Calculated properties

MgZnGe$_{2}$O$_{6}$ [R3]; PBEsol; a 4.971 Å; lattice parameter c 13.83 Å; mass density 5.571 g/cm³; average distance from each atom to its closest neighbor 1.903 Å; minimum first-shell distance around Zn 1.990 Å; maximum first-shell Zn–neighbour separation r$_{max}$ 1.990 Å
cubic antiperovskite Ca$_{3}$NBi; MACE-MPA-0 (machine-learned potential); K$_{0}$ 51 GPa
ordered Ga$_{0.25}$Al$_{0.75}$As [Amm2], biaxial ε$_{∥}$ = +1.2%, (100) plane; GFN1-xTB (tight binding) (remark: without LO-TO splitting); highest Γ-point phonon frequency 337 cm-1
bismuth selenide iodide (BiSeI) [Pnma]; PBEsol+D3 (remark: doubtful); harmonic average of the effective mass of holes over crystal directions 0.504 mₑ